First-principles data

At the r2SCAN meta-GGA level, Pd₄Ni [I4/mmm] shows a minimum anti-site pair energy of 0.26 eV.
According to r2SCAN meta-GGA, Co₅Fe [P4/mmm] (elements: metals) has a minimum anti-site pair energy of 0.02 eV.
According to r2SCAN meta-GGA, Mn₂B₃ [Cmcm] (remark: another defect is cheaper) has a minimum anti-site pair energy of 4.65 eV.
At the r2SCAN meta-GGA level, Zr3FeN [Cmcm] shows a minimum anti-site pair energy of 3.05 eV.
According to r2SCAN meta-GGA, CaBe2P2 [P-3m1] has a minimum anti-site pair energy of 4.20 eV.
At the r2SCAN meta-GGA level, Ga₄Ca₃ [Immm] shows a minimum anti-site pair energy of 2.22 eV.
According to r2SCAN meta-GGA, Ti5Si4 [P41212] has a minimum anti-site pair energy of 3.69 eV.
At the r2SCAN meta-GGA level, MgRh3 [Imm2] shows a minimum anti-site pair energy of 1.11 eV.
According to r²SCAN+rVV10, In₂Hg₅Se₈ [I4̄m2] has a minimum anti-site pair energy of 0.05 eV.
According to r2SCAN meta-GGA, chalcopyrite AlInAs₂ [I4̄2d] (elements: metals) has a minimum anti-site pair energy of 0.16 eV.
According to r2SCAN meta-GGA, CsCdP [P4/nmm] has a minimum anti-site pair energy of 2.75 eV.
According to r²SCAN+rVV10, LaTlTe₂ [R3̄m] (elements: metals) has a minimum anti-site pair energy of 0.96 eV.
According to r2SCAN meta-GGA, GaFe₄Mn [P3m1] (elements: metals) has a minimum anti-site pair energy of -0.74 eV.
At the r2SCAN meta-GGA level, MoFeSi [Pnma] shows a minimum anti-site pair energy of 1.31 eV.
At the r2SCAN meta-GGA level, AlGeTe₃ [P3̄1m] shows a minimum anti-site pair energy of 1.05 eV.
At the r2SCAN meta-GGA level, Ni₅Ca [P6/mmm] (remark: another defect is cheaper) shows a minimum anti-site pair energy of 3.56 eV.